Calculated properties

Within r²SCAN, a neutral V_Mo center (next to 6 Al and 6 Pt) in monoclinic Al4 Mo2 Nb1 Pt4 (space group Cm, No. 8) (calculated in a cell of 33 atoms) is found to have an avg. 1NN radial relaxation around the defect (+ outward, − inward) of -0.021 angstrom and a max. displacement of host atoms of 0.158 angstrom.
A neutral V_S center (next to 3 Ge) in monoclinic Ge6 S3 Sn1 Te4 (space group Cm, No. 8) (calculated in a cell of 28 atoms) was studied in GGA-PBEsol, where its avg. 1NN radial relaxation around the defect (+ outward, − inward) equals -0.120 angstrom and its max. displacement of host atoms equals 1.060 angstrom.
Within r²SCAN, a neutral V_Ni center (site 3 of 4) in tetragonal Ni9 Sb2 Ti1 (space group P4/mmm, No. 123) (calculated in a cell of 48 atoms) is found to have an avg. 1NN radial relaxation around the defect (+ outward, − inward) of -0.008 angstrom and a max. displacement of host atoms of 0.064 angstrom.
Within r²SCAN, a neutral Ta_Ir center in tetragonal Ir1 Ta1 Zn2 (space group I-4m2, No. 119) (calculated in a cell of 32 atoms) is found to have an avg. 1NN radial relaxation around the defect (+ outward, − inward) of 0.018 angstrom and a max. displacement of host atoms of 0.127 angstrom.